First-principles data

| formula | symmetry | system | method | remark | magnetization M [μ_B/atom] |
|---|---|---|---|---|---|
| GeMn2 (001) surface | I4/mmm | 6.1 Å thick film | HSE06 | doubtful: the cells may be in different spin or electronic states, so their differences needn't come from the stated change | 2.28 |
| Ti2CoAl | R3m | - | LDA | - | 0.00 |
| CaFeNiSi2 (100) surface | I-4m2 | 9.7 Å thick film | HSE06 | - | 0.50 |
| FeGe4Ni | Cmmm | - | r2SCAN | - | 0.16 |
| CoC4N2H4Cl2 | Cmmm | ultrathin sheet, 2 layers thick | rVV10 | - | 0.08 |
| HfCo6Ga5 | Cmmm | (010) surface, 12.2 Å film | r2SCAN | doubtful | 0.30 |
| Fe2LaSi | - | thin film exposing the (11-20) face, ≈8-Å-thick layer, indices in the ordered crystal's lattice basis | PBEsol | - | 0.66 |
| MoGaO4 | I41md | (110) surface, 6.9 Å film | PBEsol | - | 0.08 |
| Ba3IrO6 | - | (010) film, about 12 Å thick (on the ordered crystal's own axes) | PBEsol | not the ground state | 0.28 |
| Ni5Si (010) surface | Cmmm | 20.4 Å thick film | AM05 | - | 0.09 |
| Ru4Co3Au2 | Fmm2 | - | TM | not the ground state | 0.46 |
| MnAl5 | P-62m | (10-10) surface, 4.0 Å film | r2SCAN | - | 0.58 |
| pseudobrookite-type FeO5Ti2 | - | - | r2SCAN | - | 0.50 |
| FeSiTi (010) surface | Pnma | 7.7 Å thick film | PBEsol+SOC | - | 0.17 |
| CoPt2Ni | Pmm2 | - | rev-vdW-DF2 | - | 0.81 |
| Ag2Cu3F8 | C2/m | (110) surface, 15.3 Å film | HSE12s | - | 0.23 |